Calculated properties

1. Mg2Au2Ag3 (100) in C2/m, 4.4 Å thick: DFT-PBEsol density of states N(E) averaged over approximately EF ± 0.2 eV 0.315 states/eV per atom
2. TiTaMo2 (001) in Cmcm, 9.0 Å thick: DFT (LDA) density of states N(E) averaged over approximately EF ± 0.2 eV 1.011 states/eV per atom
3. La5SiTe4 (110) in I4/m, 14.2 Å thick: DFT-HSE06 density of states N(E) averaged over approximately EF ± 0.2 eV 0.466 states/eV per atom
4. Pt2ZnGe2, (11-20)-oriented slab, thickness t ≈ 9 Å (ordered-cell indices), Pd substitution at the outermost Pt sites: DFT-PBEsol density of states N(E) averaged over approximately EF ± 0.2 eV 0.344 states/eV per atom
5. ScIrGa2, (110)-oriented slab, thickness t ≈ 8 Å (ordered-cell indices), Hf substitution at the outermost Sc sites: DFT-PBEsol density of states N(E) averaged over approximately EF ± 0.2 eV 0.497 states/eV per atom
6. Cu3Si, (0001) film, about 8 Å thick, with Au for the outermost Cu: r2SCAN-L density of states N(E) averaged over approximately EF ± 0.2 eV 0.345 states/eV per atom
7. Au3Sn4 (100) in C2/m, 11.3 Å thick: DFT-r2SCAN density of states N(E) averaged over approximately EF ± 0.2 eV 0.369 states/eV per atom
8. MoFe2Pt3 in P4/mmm: DFT-HSE06 density of states N(E) averaged over approximately EF ± 0.2 eV 0.434 states/eV per atom, spin polarisation near the Fermi level -24.11 %, largest atomic spin magnetic moment 3.496 μ_B